CrCo3Ni4 (I4/mmm)
functional: r²SCAN
nearest neighbours (Co–Co): 2.45 Å
nearest neighbours (Cr–Co): 2.45 Å
nearest neighbours (Ni–Ni): 2.45 Å

Sc2AuSi3 (Fmmm)
functional: r²SCAN
resistivity times mean free path along worst axis: 31.5 ×10⁻¹⁶ Ω m²

AgCrTe2 (R3m)
functional: r2SCAN+rVV10
gap slope with pressure: -30.7 meV/GPa
calculated gap slope with log volume: 1.78 eV
calculated least direct gap slope with log volume: -2.54 eV
log moment slope with log volume: 0.72
hydrostatic bulk modulus: 57.9 GPa

Y4RuAl (C2/c)
functional: r²SCAN
mean Bader basin volume (Y): 21.8 Å³
mean Bader basin volume (Ru): 31.9 Å³
mean Bader basin volume (Al): 42.9 Å³

RbGeVBr6 (P312)
functional: r2SCAN+U+rVV10
Curie temperature: 12 K
mean field temperature: 25 K
Curie Weiss temperature: 25 K
magnon bandwidth: 9.8 meV

Li3In3CrCl8 (C2/m)
functional: r2SCAN+U
mean electron mass: 0.44 electron masses

Sr6AgAu2N (P2_1/c)
functional: r²SCAN
volume: 31.7 Å³ per atom

Mo2RhPt (Pmm2)
functional: r²SCAN
mean Bader basin volume (Mo): 13.2 Å³
mean Bader basin volume (Rh): 15.4 Å³
mean Bader basin volume (Pt): 17.3 Å³